{"formula": "amorphous MoO3 with 4.1 OH per nm² (a model of molybdenum's native oxide)", "case": "reaction [C2H5O]* + MoO2Cl2 → Cl* + [C2H5O]MoO2Cl at a full inhibitor layer of ethanol (bound by EtOH + OH* → C2H5O* + H2O; 3.4 per nm²), less one molecule per cell,, 1.46 nm² cell", "xc": "rev-vdW-DF2//r2SCAN+rVV10", "remark": "not checked against measurements; from a constrained structure, not a true saddle; one patch of a glass that a learned potential made; the constraint may raise the top; the products lie above the transition state", "transition-state energy referenced to the reactants at infinite separation [eV]": -0.13}
{"formula": "amorphous SiO₂ with 4.1 OH/nm²", "case": "reaction O-H* + MoO2Cl2 → O-MoO2Cl* + HCl at a full inhibitor layer of (dimethylamino)dimethyl(3,3,3-trifluoropropyl)silane (bound by SiMe2(C2H4CF3)(NMe2) + H* → SiC5H10F3* + C2H7N; 2.1 per nm²), less one molecule per cell,, supercell area of 1.45 nm²", "xc": "ωB97M-V//r2SCAN+rVV10", "remark": "not checked against measurements; one patch of a glass that a learned potential made; the slab has a lower form", "transition-state energy referenced to the reactants at infinite separation [eV]": 0.16, "transition-state energy relative to the adsorbed state [eV]": 0.95, "energy change of reaction from isolated reactants to adsorbed products [eV]": -0.21, "ΔEr for non-interacting reactants going to non-interacting products [eV]": -0.18}
{"formula": "amorphous Al₂O₃ with 7.2 OH/nm²", "case": "reaction acetone → acetone* (bound by its C and its O, with one of the surface's OH pulled off it and onto the C in the product's settled form), supercell area of 1.11 nm²", "xc": "rev-vdW-DF2//r2SCAN+rVV10", "remark": "r2SCAN+rVV10 missed its lab check on barriers; a lower path may exist; one patch of a glass that a learned potential made; the slab has a lower form", "transition-state energy referenced to the reactants at infinite separation [eV]": 0.07}
{"formula": "Mo(110) (clean surface)", "case": "reaction MoF6 → MoF5* + F* at a full inhibitor layer of aniline (bound by aniline → C6H6N* + ½ H2; 2.6 per nm²), supercell area of 1.54 nm²", "xc": "r2SCAN+rVV10", "remark": "not checked against measurements; the inhibitors move aside, over an unknown barrier", "transition-state energy referenced to the reactants at infinite separation [eV]": -1.12, "transition-state destabilization by the inhibitor (positive if raised), inhibited minus uninhibited surface at their respective best sites [eV]": 2.26, "energy change of reaction from isolated reactants to adsorbed products [eV]": -1.96}
{"formula": "Ru(0001) (clean surface)", "case": "reaction [C4H9S]* + Ta(NtBu)(NMe2)3 → NMe2* + [C4H9S]Ta(NtBu)(NMe2)2 (Ta(NtBu)(NMe2)3 = (tert-butylimido)tris(dimethylamido)tantalum) at a full inhibitor layer of butanethiol (bound by BuSH → C4H9S* + ½ H2; 5.7 per nm²), supercell area of 1.57 nm²", "xc": "r2SCAN+rVV10", "remark": "not checked against measurements; a surface atom is drawn up, over an unknown barrier; from a constrained structure, not a true saddle", "transition-state energy referenced to the reactants at infinite separation [eV]": 8.19, "transition-state energy relative to the adsorbed state [eV]": 8.94}
{"formula": "amorphous HfO₂ with 6.7 OH/nm²", "case": "reaction [C8H17O3P]H* + Hf(NMe2)4 → [C8H17O3P]Hf(NMe2)3* + HNMe2 (Hf(NMe2)4 = tetrakis(dimethylamido)hafnium) at a full inhibitor layer of octylphosphonic acid (bound by OctPO3H2 + OH* → PC8H17O3* + H* + H2O; 5.0 per nm²), less one molecule per cell,, supercell area of 1.19 nm²", "xc": "ωB97M-V//r2SCAN+rVV10", "remark": "not checked against measurements; from a constrained structure, not a true saddle; one patch of a glass that a learned potential made; the reference layer relaxed to a lower form", "transition-state energy referenced to the reactants at infinite separation [eV]": 3.22, "transition-state energy relative to the adsorbed state [eV]": 4.05}
{"formula": "W(110) (clean surface)", "case": "reaction MoCl5 → MoCl4* + Cl* at a full inhibitor layer of pinacolborane (bound by HBpin → BC6H12O2* + ½ H2; 2.7 per nm²), less one molecule per cell,, supercell area of 1.48 nm²", "xc": "optB88-vdW//r2SCAN+rVV10", "remark": "not checked against measurements; from a constrained structure, not a true saddle", "transition-state energy referenced to the reactants at infinite separation [eV]": -5.51, "transition-state energy relative to the adsorbed state [eV]": 0.60, "transition-state destabilization by the inhibitor (positive if raised), inhibited minus uninhibited surface at their respective best sites [eV]": 0.48}
{"formula": "amorphous InGaZnO4 with 6.9 OH per nm²", "case": "reaction O-H* + Hf(OtBu)4 → O-Hf(OtBu)3* + tBuOH (Hf(OtBu)4 = tetrakis(tert-butoxo)hafnium), 2.33 nm² cell", "xc": "ωB97M-V//r2SCAN+rVV10", "remark": "r2SCAN+rVV10 missed its lab check on barriers; one patch of a glass that a learned potential made; the slab has a lower form", "transition-state energy referenced to the reactants at infinite separation [eV]": -2.54}
{"formula": "Rh(111) (clean surface)", "case": "reaction Ru(EtCp)2 → C14H17Ru* + H* (by C-H scission; Ru(EtCp)2 = bis(ethylcyclopentadienyl)ruthenium) at a full inhibitor layer of (dimethylamino)trimethylsilane (bound by SiMe3(NMe2) → SiC5H14N* + ½ H2; 2.0 per nm²), supercell area of 0.99 nm²", "xc": "optB88-vdW//r2SCAN+rVV10", "remark": "not checked against measurements; its electronic state is in doubt; r2SCAN+rVV10's magnetism here may be an artefact", "transition-state energy referenced to the reactants at infinite separation [eV]": -0.12, "transition-state destabilization by the inhibitor (positive if raised), inhibited minus uninhibited surface at their respective best sites [eV]": 1.25, "energy change of reaction from isolated reactants to adsorbed products [eV]": -0.81}
{"formula": "bare Cu(111)", "case": "reaction TiI4 → TiI3* + I* at a full inhibitor layer of butanethiol (bound by BuSH → C4H9S* + ½ H2; 6.1 per nm²), 1.48 nm² cell", "xc": "r2SCAN+rVV10", "remark": "not checked against measurements; a surface atom is drawn up, over an unknown barrier; from a constrained structure, not a true saddle; its electronic state is in doubt", "transition-state energy referenced to the reactants at infinite separation [eV]": 2.10, "transition-state energy relative to the adsorbed state [eV]": 2.72, "transition-state destabilization by the inhibitor (positive if raised), inhibited minus uninhibited surface at their respective best sites [eV]": 5.14}
{"formula": "bare TiN(100)", "case": "reaction [C6H6N]* + TiBr4 → Br* + [C6H6N]TiBr3 at a full inhibitor layer of aniline (bound by aniline → C6H6N* + ½ H2; 4.5 per nm²), 1.78 nm² cell", "xc": "rev-vdW-DF2//r2SCAN+rVV10", "remark": "not checked against measurements", "transition-state energy referenced to the reactants at infinite separation [eV]": 1.84, "transition-state energy relative to the adsorbed state [eV]": 2.24}
{"formula": "amorphous WO₃, OH coverage 4.1 nm⁻² (native WOx model)", "case": "reaction O-H* + HfCl4 → O-HfCl3* + HCl at a full inhibitor layer of 3-hexyne (bound by hexyne + H* → C6H11*; 2.7 per nm²), less one molecule per cell,, supercell area of 1.46 nm²", "xc": "r2SCAN+rVV10", "remark": "not checked against measurements; one patch of a glass that a learned potential made", "transition-state energy referenced to the reactants at infinite separation [eV]": -0.39, "transition-state energy relative to the adsorbed state [eV]": 0.64, "transition-state destabilization by the inhibitor (positive if raised), inhibited minus uninhibited surface at their respective best sites [eV]": 0.44, "ΔEr for non-interacting reactants going to non-interacting products [eV]": -0.01}